Relaxed structures from a DFT study of the aqueous cleavage of the Ti-O bond of TiF3-OSi(OH)3 (a cluster model of a silicate of Ti) by HF with H3O⁺; 3 further explicit waters, its parts already together

They can include metastable forms and fragments. Learned potentials proposed many of the starting structures.

The reactants' complex (4 F, 13 H, 8 O, 1 Si and 1 Ti atoms, charge +1, singlet), relaxed in B3LYP-D4 in a continuum of water:
27
pbc="F F F"
O -1.487 -1.213 3.084
Si -0.988 -1.04 1.552
O -0.509 -2.465 0.881
O -2.215 -0.34 0.72
O 0.289 -0.059 1.361
Ti 1.931 0.574 1.068
F 2.056 2.34 1.411
F 2.944 -0.636 0.134
F 2.756 0.134 2.618
F 0.304 -0.482 -2.432
O 1.18 -2.314 -1.144
O -0.572 3.014 -0.999
O 1.528 1.282 -0.865
O -1.699 0.742 -1.634
H -0.961 -1.722 3.721
H -1.084 -3.247 0.918
H -3.135 -0.617 0.862
H 0.76 -1.533 -1.752
H -1.339 1.665 -1.415
H 1.982 -1.919 -0.731
H 0.535 -2.471 -0.387
H -0.606 3.743 -1.64
H -0.869 3.391 -0.154
H 1.19 0.618 -1.52
H 0.88 2.031 -0.901
H -0.9 0.194 -1.995
H -1.968 0.329 -0.759

The products' complex (4 F, 13 H, 8 O, 1 Si and 1 Ti atoms, charge +1, singlet), relaxed in B3LYP-D4 in a continuum of water:
27
pbc="F F F"
O -1.565 1.633 0.017
Si -2.349 0.423 -0.774
O -3.793 1.024 -1.213
O -2.496 -0.909 0.199
O -1.461 -0.026 -2.043
Ti 2.613 1.879 -0.218
F 4.028 2.465 -1.176
F 3.475 1.929 1.341
F 1.559 3.214 -0.762
F 2.583 0.284 -1.064
O 0.711 -1.632 -1.647
O -0.31 -2.326 0.602
O 0.962 1.297 0.873
O 1.04 -0.961 2.355
H -2.042 2.183 0.659
H -4.443 0.456 -1.654
H -3.077 -0.872 0.977
H 0.031 1.426 0.548
H -0.675 -0.619 -1.951
H 0.977 -2.293 -2.306
H 0.171 -2.148 -0.285
H 0.221 -1.849 1.326
H -1.192 -1.843 0.52
H 1.477 -1.035 -1.519
H 0.99 0.488 1.448
H 1.942 -1.288 2.518
H 0.623 -0.898 3.231

An intermediate (4 F, 13 H, 8 O, 1 Si and 1 Ti atoms, charge +1, singlet), relaxed in B3LYP-D4 in a continuum of water:
27
pbc="F F F"
O 1.969 -0.47 -1.541
Si 0.505 -0.028 -2.164
O 0.626 0.449 -3.709
O -0.571 -1.275 -2.129
O -0.068 1.064 -1.13
Ti -0.757 2.041 0.243
F -2.196 2.719 -0.662
F -1.892 0.672 0.959
F 0.199 3.585 0.049
F 0.561 1.423 1.512
O 1.977 -0.608 1.081
O -1.588 3.121 2.013
O -1.619 -1.744 0.235
O 0.414 -2.641 1.613
H 2.568 -1.047 -2.041
H 1.301 1.093 -3.974
H -0.495 -2.02 -2.747
H -1.264 -1.644 -0.707
H 1.416 -1.418 1.32
H 0.234 -2.767 2.561
H 1.43 0.217 1.315
H -0.994 3.758 2.444
H -1.935 2.559 2.726
H -0.866 -2.136 0.792
H -1.782 -0.803 0.573
H 2.074 -0.603 0.075
H 0.754 -3.495 1.294

An intermediate (4 F, 13 H, 8 O, 1 Si and 1 Ti atoms, charge +1, singlet), relaxed in B3LYP-D4 in a continuum of water:
27
pbc="F F F"
O -2.125 2.346 -0.216
Si -1.898 0.823 -0.714
O -2.903 0.452 -1.935
O -2.168 -0.317 0.443
O -0.299 0.641 -1.096
Ti 1.624 1.682 -0.383
F 1.866 2.077 -2.119
F 3.095 2.483 0.239
F 0.455 3.069 -0.028
F 2.284 -0.011 -0.464
O 0.508 -1.831 -1.734
O -0.482 -2.322 0.63
O 1.005 1.066 1.528
O 1.242 -1.479 2.365
H -1.322 2.86 0.004
H -3.037 1.082 -2.66
H -3.073 -0.513 0.736
H 0.345 1.539 2.059
H -0.025 -0.252 -1.45
H 0.201 -2.332 -2.508
H -0.043 -2.268 -0.282
H 0.214 -2.056 1.326
H -1.181 -1.593 0.628
H 1.478 -1.807 -1.786
H 1.09 0.138 1.874
H 2.144 -1.825 2.253
H 1.005 -1.653 3.291

The products' complex (4 F, 13 H, 8 O, 1 Si and 1 Ti atoms, charge +1, singlet), relaxed in B3LYP-D4 in a continuum of water:
27
pbc="F F F"
O -2.239 -1.312 -0.006
Si -2.335 0.216 -0.606
O -1.562 1.217 0.427
O -3.913 0.512 -0.825
O -1.421 0.403 -1.951
Ti 2.542 0.67 -0.636
F 3.652 0.403 -2.033
F 3.57 -0.057 0.648
F 3.035 2.404 -0.41
F 1.61 -0.925 -1.042
O 1.021 1.512 -1.832
O 0.133 -2.269 0.558
O 1.134 0.945 0.934
O 0.898 -1.12 2.737
H -2.915 -1.974 -0.226
H -1.962 1.422 1.288
H -4.211 1.321 -1.27
H 0.189 1.109 0.702
H -1.589 -0.131 -2.744
H 0.883 2.472 -1.787
H 0.719 -1.797 -0.11
H 0.399 -1.895 1.471
H -0.813 -1.968 0.37
H 0.125 1.088 -1.911
H 1.12 0.266 1.652
H 1.689 -1.497 3.156
H 0.242 -1.019 3.447

The reactants' complex (4 F, 13 H, 8 O, 1 Si and 1 Ti atoms, charge +1, singlet), relaxed in B3LYP-D4 in a continuum of water:
27
pbc="F F F"
O -3.282 -1.259 -0.689
Si -1.689 -0.977 -0.796
O -1.281 -1.011 -2.38
O -0.819 -2.043 0.111
O -1.222 0.478 -0.262
Ti -0.502 2.077 0.083
F -1.706 3.347 0.473
F 1.27 2.15 0.381
F -0.286 2.637 -1.648
F 2.56 -0.365 -1.379
O 1.511 0.064 2.815
O 0.964 0.454 -2.919
O -0.505 1.719 2.167
O 1.66 -1.467 0.716
H -3.696 -1.43 0.171
H -1.55 -1.744 -2.955
H -1.011 -2.994 0.071
H 1.821 0.024 -2.079
H 2.029 -0.984 -0.098
H 2.314 0.589 2.972
H 1.398 -0.479 3.613
H 0.656 1.339 -2.634
H 0.162 -0.121 -2.852
H 0.194 1.09 2.495
H -1.343 1.478 2.595
H 0.708 -1.73 0.508
H 1.643 -0.842 1.519

The reactants' complex (4 F, 13 H, 8 O, 1 Si and 1 Ti atoms, charge +1, singlet), relaxed in B3LYP-D4 in a continuum of water:
27
pbc="F F F"
O -1.619 -2.75 2.089
Si -1.138 -1.794 0.871
O -0.713 -2.686 -0.455
O -2.383 -0.768 0.559
O 0.14 -0.862 1.174
Ti 1.502 0.336 1.1
F 0.456 1.9 1.153
F 2.858 -0.772 0.615
F 1.886 0.369 2.865
F 1.021 -1.995 -2.103
O 3.059 1.863 0.799
O -0.898 1.782 -2.228
O 1.268 0.529 -1.023
O -1.91 1.763 0.126
H -1.091 -3.517 2.357
H -1.266 -3.426 -0.754
H -3.3 -1.082 0.51
H 0.335 -2.305 -1.472
H -1.625 1.81 -0.857
H 2.94 2.719 1.242
H 3.978 1.596 0.964
H -1.321 1.231 -2.908
H -0.759 2.652 -2.639
H 1.302 -0.326 -1.501
H 0.512 1.025 -1.419
H -1.057 1.905 0.632
H -2.176 0.802 0.3

The reactants' complex (4 F, 13 H, 8 O, 1 Si and 1 Ti atoms, charge +1, singlet), relaxed in B3LYP-D4 in a continuum of water:
27
pbc="F F F"
O -0.975 -2.502 -0.587
Si -1.052 -1.718 0.863
O -2.316 -0.675 0.737
O -1.246 -2.875 1.982
O 0.237 -0.788 1.132
Ti 1.573 0.432 1.222
F 0.506 1.97 1.062
F 3.015 -0.643 0.954
F 1.701 0.513 3.021
F -1.538 -1.526 -2.809
O 3.132 1.992 1.121
O -0.646 1.022 -2.343
O 1.642 0.604 -0.92
O -1.757 1.722 -0.165
H -0.445 -3.311 -0.677
H -3.219 -1.006 0.598
H -1.123 -2.676 2.923
H -1.325 -1.934 -1.941
H -1.391 1.5 -1.104
H 4.009 1.769 1.477
H 2.907 2.866 1.482
H -0.998 0.16 -2.657
H -0.638 1.621 -3.108
H 0.824 0.771 -1.456
H 2.149 -0.078 -1.389
H -0.943 1.95 0.371
H -2.083 0.842 0.208

An intermediate (4 F, 13 H, 8 O, 1 Si and 1 Ti atoms, charge +1, singlet), relaxed in B3LYP-D4 in a continuum of water:
27
pbc="F F F"
O -1.599 -0.029 2.342
Si -0.827 -1.286 1.62
O -0.919 -2.56 2.628
O -1.655 -1.541 0.208
O 0.678 -0.906 1.202
Ti 2.31 -0.377 0.521
F 3.116 -1.994 0.581
F 3.557 0.355 -0.619
F 3.011 0.293 2.029
F 1.511 -1.172 -1.42
O 0.344 0.305 -2.929
O -1.258 2.048 0.489
O 1.315 1.403 -0.014
O -1.872 0.477 -1.454
H -1.369 0.214 3.253
H -0.377 -3.347 2.462
H -2.502 -2.016 0.25
H 1.037 -0.541 -2.073
H -1.707 1.228 -0.78
H 0.81 1.153 -3.039
H 0.243 -0.07 -3.822
H -1.522 1.535 1.287
H -1.554 2.963 0.619
H 1.743 2.077 -0.564
H 0.391 1.698 0.196
H -1.085 0.46 -2.076
H -1.82 -0.369 -0.897
